Calculated properties

silanol-terminated alpha-cristobalite SiO2 (101) surface, 4.9 OH nm⁻², all single silanols, etch step (*CH2)SiF2(CH3) + HF(g) + H2O(g) → *CH3 + H2O(g) + SiF3(CH3)(g) (HF breaking the last Si-C back bond, with H2O as the proton's relay), surface area of 1.63 nm² per cell by r²SCAN+rVV10 (remark: not checked against measurements) -> co-adsorption energy of both molecules before reaction (negative if bound) -1.32 eV, reaction energy (from the separated reactants to the separated products) -1.22 eV, reaction energy (from the separated reactants to the adsorbed products, before desorption) -2.25 eV, desorption energy of both gaseous products 1.04 eV
β-Si3N4 (0001) slab, Si-H coverage 6.0 nm⁻² and NH coverage 6.0 nm⁻², etch step (*N)2(*NH)SiH + HF(g) + HF(g) → (*N)(*NH)SiHF + *NH + HF(g) (HF breaking the Si-N back bond (to *N), with a second HF as the proton's relay), simulation cell of 1.50 nm² by RPBE//r²SCAN+rVV10 (remark: not checked against measurements) -> co-adsorption energy of both molecules before reaction (negative if bound) -0.52 eV, reaction energy (from the separated reactants to the separated products) 0.58 eV, reaction energy (from the separated reactants to the separated products, at the best site found) -0.15 eV, reaction energy (from the separated reactants to the adsorbed products, before desorption) 0.40 eV